Simulation summary

compound & symmetry & case & functional & surface energy [J/m2] \\
\hline
bismuth zinc fluoride (Bi2ZnF12) & P-1, No. 2 & (010) face, a half-occupied layer of F termination above Bi, a half-occupied layer of F and Zn & r²SCAN+rVV10 & 0.39 \\
yttrium platinum sulfide (Y2PtS) & Cmcm, No. 63 & (021) face, Y termination above Pt & r2SCAN & 1.48 \\
Ni2 Se1 Ta1 Te1 (001) surface & Pnma, No. 62 & TeSe termination above 2 Ni & r²SCAN+rVV10 & 0.20 \\
calcium magnesium fluoride (CaMg2F6) & C2/m, No. 12 & (110) face, F termination above F and Mg & r2SCAN & 0.59 \\